DFT results

| compound | system | functional | remark | shortest bond length Si-Co [Å] | longest bond length Si-Co [Å] | bond length Si-Si [Å] | bond length Si-Cl (to the adsorbate) [Å] | bond length Si-Mo (to the adsorbate) [Å] |
|---|---|---|---|---|---|---|---|---|
| (111)-oriented CoSi2 with a bare surface ending in the atomic planes Si, Co, Si | surface Si atom (bonded to 3 Co and Si, and to Cl and Mo of the adsorbate; 0.1 Å above the adsorbate-free surface's top heavy atom) beside reacted MoCl5 (split into Cl3Mo (on Co and Si), Cl (on Co and Si) and Cl (on Si)), coverage 0.91 per nm² | r2SCAN+rVV10 | other products may be lower | 2.22 | 2.40 | 2.59 | 2.19 | 2.48 |